Computed values

We ran DFT (r2SCAN) on Cu2 Ge4 La3 Pt2 (No. 71) and found that its calculated VBM–CBM gap is 0.00 eV.

When Ca1 Eu2 I6 (No. 162) is calculated with hybrid DFT (HSE06), the calculated VBM–CBM gap is 3.25 eV.

When cobalt(III) oxide (No. 148) is calculated with r2SCAN+U, the calculated VBM–CBM gap is 1.88 eV. When Co2O3 (phase not stated) is measured, the band gap is 1.8 eV (approximate value).

We ran r2SCAN+rVV10 on Ba2 P1 Pd1 (No. 11) and found that its calculated VBM–CBM gap is 0.00 eV.

We ran hybrid DFT (HSE06) on Ag2 Cs1 Sb1 Se4 (No. 23) and found that its calculated VBM–CBM gap is 1.32 eV.

When ordered Cs0.5Na2.5Sb (No. 71) is calculated with hybrid DFT (HSE06), the calculated VBM–CBM gap is 0.65 eV.

We ran hybrid DFT (HSE06) on Na2BeSnAs2 (P3m1) and found that its calculated VBM–CBM gap is 1.04 eV.

When Pa3UN7 (Cmcm) is calculated with hybrid DFT (HSE06), the calculated VBM–CBM gap is 2.35 eV.

We ran hybrid DFT (HSE06) on Nd1 O1 P1 Zn1 (No. 166) (remark: 4f levels left out) and found that its calculated VBM–CBM gap is 2.00 eV.

We ran hybrid DFT (HSE06) on Na5PS4Cl2 (Amm2) and found that its calculated VBM–CBM gap is 3.92 eV.

We ran hybrid DFT (HSE06) on C6H20CuMnO16 (No. 2) and found that its calculated VBM–CBM gap is 3.73 eV.

We ran hybrid DFT (HSE06) on KAuSe5 (Ibam) and found that its calculated VBM–CBM gap is 1.78 eV.

When Pt1 Sr1 Te1 (No. 194) is calculated with hybrid DFT (HSE06), the calculated VBM–CBM gap is 0.00 eV.

We ran hybrid DFT (HSE06) on Ca1 Fe3 Ge2 (No. 194) and found that its calculated VBM–CBM gap is 0.00 eV.

We ran hybrid DFT (HSE06) on C10H6CuN4NiS4 (P42/mmc) and found that its calculated VBM–CBM gap is 1.61 eV.

We ran hybrid DFT (HSE06) on Cs4 F3 H1 (No. 221) and found that its calculated VBM–CBM gap is 3.84 eV.

We ran hybrid DFT (HSE06) on F10 Gd3 Rb1 (No. 186) and found that its calculated VBM–CBM gap is 9.20 eV.

We ran DFT (r2SCAN) on Cu1 Hf2 Si1 (No. 11) and found that its calculated VBM–CBM gap is 0.00 eV.

When KTlWF6 (P-31c) is calculated with hybrid DFT (HSE06), the calculated VBM–CBM gap is 1.95 eV.

We ran hybrid DFT (HSE06) on MoAs2 (C2/m) and found that its calculated VBM–CBM gap is 0.00 eV. In the lab, it shows a band gap of 0 eV (a metal, no gap).

When Ba2ScAlSe5 (Cmc21) is calculated with hybrid DFT (HSE06), the calculated VBM–CBM gap is 2.38 eV.

We ran hybrid DFT (HSE06) on CaSnTe2 (P4/mmm) and found that its calculated VBM–CBM gap is 0.50 eV.

When As4 Cr1 Mo1 (No. 8) is calculated with hybrid DFT (HSE06), the calculated VBM–CBM gap is 0.00 eV.

When Rb1 S2 Se1 (No. 1) is calculated with hybrid DFT (HSE06), the calculated VBM–CBM gap is 2.01 eV.